Computed values

[AMSET without the carriers' screening of phonons (r2SCAN's bands fitted to HSE06's, with spin-orbit coupling)] Sr4SnN4 in P-1: p-type carrier mobility at 600 K computed with AMSET = 1 cm²/(V s), (S²σ)_max for hole doping (AMSET, T = 600 K) = 2.8 μW/(cm K²), AMSET-predicted Seebeck coefficient α at n_h = 10¹⁹ cm⁻³ and T = 600 K = 512 μV/K, figure of merit zT at 600 K and optimal hole doping, using an assumed value of κ_l = 0.16, AMSET hole mobility along the second-best axis at 600 K = 1 cm²/(V s), 1/τ_POP (holes, pure crystal, 600 K) = 434.2 per ps
[AMSET without the carriers' screening of phonons (r2SCAN's bands fitted to HSE06's, with spin-orbit coupling)] AlSe in #194, temperature: 600, bands: hse06, carriers: holes, doping: 19: p-type carrier mobility at 600 K computed with AMSET = 20 cm²/(V s), AMSET hole mobility along the second-best axis at 600 K = 5 cm²/(V s), polar optical phonon (POP) fraction of intrinsic hole scattering at 600 K = 80 %, 1/τ_POP (holes, pure crystal, 600 K) = 122.2 per ps, hole drift mobility μ computed using AMSET at a carrier density of 10¹⁹ cm⁻³ and 600 K = 14 cm²/(V s), p-type conductivity at p = 10¹⁹ cm⁻³ and 600 K (AMSET) = 22 S/cm
[AMSET, without screening, in r2SCAN with spin-orbit coupling] Cu2MgGeTe4 in I-42m, temperature: 600, carriers: holes, doping: 19: p-type carrier mobility at 600 K computed with AMSET = 125 cm²/(V s), AMSET-predicted Seebeck coefficient α at n_h = 10¹⁹ cm⁻³ and T = 600 K = 265 μV/K, (S²σ)_max for hole doping (AMSET, T = 600 K) = 30.6 μW/(cm K²)
[AMSET without the carriers' screening of phonons (r2SCAN's bands fitted to HSE06's, with spin-orbit coupling)] Mg₃SeS₂ in #164, temperature: 600, bands: hse06, carriers: holes, doping: 19: p-type carrier mobility at 600 K computed with AMSET = 5 cm²/(V s), AMSET hole mobility along the second-best axis at 600 K = 8 cm²/(V s), polar optical phonon (POP) fraction of intrinsic hole scattering at 600 K = 89 %, 1/τ_POP (holes, pure crystal, 600 K) = 360.8 per ps, hole drift mobility μ computed using AMSET at a carrier density of 10¹⁹ cm⁻³ and 600 K = 4 cm²/(V s), p-type conductivity at p = 10¹⁹ cm⁻³ and 600 K (AMSET) = 7 S/cm
[AMSET without the carriers' screening of phonons (r2SCAN's bands fitted to HSE06's, with spin-orbit coupling)] CdI2-type HfS₂: p-type carrier mobility at 600 K computed with AMSET = 9 cm²/(V s), (S²σ)_max for hole doping (AMSET, T = 600 K) = 6.0 μW/(cm K²), AMSET-predicted Seebeck coefficient α at n_h = 10¹⁹ cm⁻³ and T = 600 K = 389 μV/K, figure of merit zT at 600 K and optimal hole doping, using an assumed value of κ_l = 0.27, AMSET hole mobility along the second-best axis at 600 K = 3 cm²/(V s), 1/τ_POP (holes, pure crystal, 600 K) = 266.2 per ps
[AMSET without the carriers' screening of phonons (r2SCAN's bands fitted to HSE06's, with spin-orbit coupling)] HgCd4S5 in R3m: p-type carrier mobility at 600 K computed with AMSET = 5 cm²/(V s), (S²σ)_max for hole doping (AMSET, T = 600 K) = 4.7 μW/(cm K²), AMSET-predicted Seebeck coefficient α at n_h = 10¹⁹ cm⁻³ and T = 600 K = 437 μV/K, figure of merit zT at 600 K and optimal hole doping, using an assumed value of κ_l = 0.23, AMSET hole mobility along the second-best axis at 600 K = 7 cm²/(V s), 1/τ_POP (holes, pure crystal, 600 K) = 292.8 per ps
[AMSET without the carriers' screening of phonons (r2SCAN's bands fitted to HSE06's, with spin-orbit coupling)] CdGe2O5 in P-1: p-type carrier mobility at 600 K computed with AMSET = 0.0 cm²/(V s), (S²σ)_max for hole doping (AMSET, T = 600 K) = 1.1 μW/(cm K²), AMSET-predicted Seebeck coefficient α at n_h = 10¹⁹ cm⁻³ and T = 600 K = 564 μV/K, figure of merit zT at 600 K and optimal hole doping, using an assumed value of κ_l = 0.07, AMSET hole mobility along the second-best axis at 600 K = 0.0 cm²/(V s), 1/τ_POP (holes, pure crystal, 600 K) = 888.2 per ps
[AMSET without the carriers' screening of phonons (r2SCAN's bands fitted to HSE06's, with spin-orbit coupling)] Zn₂SeS in #115: p-type carrier mobility at 600 K computed with AMSET = 12 cm²/(V s), (S²σ)_max for hole doping (AMSET, T = 600 K) = 12.0 μW/(cm K²), AMSET-predicted Seebeck coefficient α at n_h = 10¹⁹ cm⁻³ and T = 600 K = 416 μV/K, figure of merit zT at 600 K and optimal hole doping, using an assumed value of κ_l = 0.44, AMSET hole mobility along the second-best axis at 600 K = 13 cm²/(V s), 1/τ_POP (holes, pure crystal, 600 K) = 169.3 per ps
[AMSET without the carriers' screening of phonons (r2SCAN's bands fitted to HSE06's, with spin-orbit coupling)] SiS₂ in #14: p-type carrier mobility at 600 K computed with AMSET = 4 cm²/(V s), AMSET-predicted Seebeck coefficient α at n_h = 10¹⁹ cm⁻³ and T = 600 K = 561 μV/K, AMSET hole mobility along the second-best axis at 600 K = 4 cm²/(V s), 1/τ_POP (holes, pure crystal, 600 K) = 166.0 per ps, polar optical phonon (POP) fraction of intrinsic hole scattering at 600 K = 87 %, p-type conductivity at p = 10¹⁹ cm⁻³ and 600 K (AMSET) = 3 S/cm
[AMSET without the carriers' screening of phonons (r2SCAN's bands fitted to HSE06's, with spin-orbit coupling)] GaAlN₂ in #156: p-type carrier mobility at 600 K computed with AMSET = 9 cm²/(V s), (S²σ)_max for hole doping (AMSET, T = 600 K) = 10.8 μW/(cm K²), AMSET-predicted Seebeck coefficient α at n_h = 10¹⁹ cm⁻³ and T = 600 K = 475 μV/K, figure of merit zT at 600 K and optimal hole doping, using an assumed value of κ_l = 0.47, AMSET hole mobility along the second-best axis at 600 K = 11 cm²/(V s), 1/τ_POP (holes, pure crystal, 600 K) = 100.1 per ps
[AMSET without the carriers' screening of phonons (r2SCAN's bands fitted to HSE06's, with spin-orbit coupling)] perovskite CaZrS3 in Pnma: p-type carrier mobility at 600 K computed with AMSET = 11 cm²/(V s), (S²σ)_max for hole doping (AMSET, T = 600 K) = 4.2 μW/(cm K²), AMSET-predicted Seebeck coefficient α at n_h = 10¹⁹ cm⁻³ and T = 600 K = 320 μV/K, figure of merit zT at 600 K and optimal hole doping, using an assumed value of κ_l = 0.19, AMSET hole mobility along the second-best axis at 600 K = 7 cm²/(V s), 1/τ_POP (holes, pure crystal, 600 K) = 253.0 per ps
[AMSET without the carriers' screening of phonons (r2SCAN's bands fitted to HSE06's, with spin-orbit coupling)] RuGa₂ in #70: p-type carrier mobility at 600 K computed with AMSET = 204 cm²/(V s), (S²σ)_max for hole doping (AMSET, T = 600 K) = 27.1 μW/(cm K²), AMSET-predicted Seebeck coefficient α at n_h = 10¹⁹ cm⁻³ and T = 600 K = 205 μV/K, figure of merit zT at 600 K and optimal hole doping, using an assumed value of κ_l = 0.53, AMSET hole mobility along the second-best axis at 600 K = 152 cm²/(V s), 1/τ_POP (holes, pure crystal, 600 K) = 41.4 per ps